DFT results

[r²SCAN] Dy1 Pd1 Tl1 in P-62m, hexagonal (remark: 4f moments left out): magnetic moment = 0.00 μB/atom
[r²SCAN] Hf15NbNi16Sn16 in I-43m: volume = 18.6 Å³/atom
[r2SCAN ΔSCF with a full core hole] Si–NH–Si dimer capped with H (left) and Br (right) at +0.5 percent applied strain: Si 2p shift of the left atom = 0.62 eV, Si 2p shift of the right atom = 1.42 eV
[DD-r2SCANH with spin-orbit coupling] Ba2 Bi1 In1 O6 in R-3, rhombohedral: excess of the least direct gap over the band gap by DD-r2SCANH = 0.00 eV
[r²SCAN] ordered Cd0.6Zn0.4Cl2 in R-3m, rhombohedral: computed band gap = 2.80 eV
[r²SCAN] Ba1 Bi1 Cl1 O2 in Cmcm, orthorhombic: electronic permittivity by r2SCAN = 3.87
[PBE] Ba1 Co2 Ge2 in I4/mmm, tetragonal: magnetic moment = 0.00 μB/atom
[VASP (PBEsol)] ZnTe, doped with 10^19.9 cm⁻³ As, grown at 700 °C with anion share 0.3: log10 of the holes per cm³ = 19.90, log10 of the solubility per cm³ = 20.08, supersaturation = -0.0799 eV
[r²SCAN] Cr1 Si1 Ta1 in Pnma, orthorhombic, (1 0 0)-oriented surface: surface energy = 2.97 J/m2
[r²SCAN] inverse perovskite Sc3AlN, (3 1 0)-oriented surface: surface energy = 1.85 J/m2
[VASP (PBEsol)] nitrogen-doped ZnTe with a dopant concentration of 10^20.15 cm⁻³, annealed at 450 °C after growth at 1000 °C, an anion share of 0.2 and a hydrogen partial pressure of 10^−1 bar: log10 of the holes per cm³ = 19.95, log10 of the solubility per cm³ = 18.59, supersaturation = 0.627 eV
[r²SCAN] Bi1 F6 Pb1 Rb1 in Imm2, orthorhombic: formation energy = -2.68 eV/atom
[PBEsol] Lu1 Na1 O2 in P-3m1, trigonal: density = 7.10 g/cm³
[r²SCAN] Pt2 Sn2 Y1 in P-3m1, trigonal: density = 10.49 g/cm³, energy above competing phases = 108 meV/atom, cohesive energy = 5.24 eV/atom, states at Fermi level = 0.52 per eV per atom
[r²SCAN] HoAsO4 in I41/amd: depth of the self-trapped hole's level = 1.86 eV, hole self-trapping energy = 0.61 eV
[r²SCAN] NiAs-type VP in P63/mmc: largest atomic moment = 1.14 μB, magnetisation = 0.00 T, size of the spin polarisation at Fermi level = 0.0 %, lead of parallel spins over the best other order = -61 meV per magnetic atom
[our DFT code (PBE-D4)] Mg(cyanogen)[Pt(CN)4]: binding of SO2 = 55.4 kJ/mol, binding of N2O = 29.1 kJ/mol, density = 1.37 g/cm³, largest sphere that passes = 4.1 Å
[PBEsol] Ca1 Si1 Zn1 in P63/mmc, hexagonal: magnetic moment = 0.00 μB/atom
[PBEsol] Ge1 Ti3 in I-4, tetragonal: density = 5.52 g/cm³, states at Fermi level = 1.20 per eV per atom
[r²SCAN] Ru: the Ru(0001) surface with 1 B and 2 C added, structure 90a29c: energy from the start = -0.53 eV
[our DFT code (PBEsol)] Si: silicon with 1 C, 1 N and 2 H added, and 1 Si removed, in charge state −1, structure 1213b7: energy from the start = -0.14 eV
[r²SCAN] Ca2 Ga1 Pt3 in R-3m, rhombohedral, (0001)-oriented surface: surface energy = 1.10 J/m2
[HSE06+D3] CsCdBr3 in P63/mmc: magnetic moment = 0.00 μB/atom
[r2SCAN+U] Bi1 Mn2 O6 in P-31m, trigonal: magnetic moment = 0.00 μB/atom
[PBE] Th2Hg in I4/mcm, (101) surface: surface energy = 1.05 J/m2
[r2SCAN, against HSE06's band edges] Sr2AlSbO6 in Fm-3m, O vacancy: defect's donor level, below the conduction-band bottom = 1.88 eV, defect's acceptor level, above the valence-band top = 4.12 eV, defect's deepest level, from the nearer band edge = 2.05 eV
[r²SCAN] Pt2 U1 in Cmcm, orthorhombic: magnetic moment = 0.00 μB/atom
[r²SCAN] Cu1 Pd1 Pt1 in P2/m, monoclinic: bulk modulus = 207 GPa
[optB86b-vdW] ordered NbSe0.5S1.5 in Pm, monoclinic: density = 4.98 g/cm³, states at Fermi level = 0.81 per eV per atom
[PBE] Au1 Pt2 in Fd-3m, cubic, (1 1 1)-oriented surface: work function = 5.63 eV
[rev-vdW-DF2] LaTe3 (lanthanum tritelluride) in Cmcm, orthorhombic: volume = 32.1 Å³/atom
[r²SCAN] Hf2Ni2Pb in Cmmm: formation energy = -0.41 eV/atom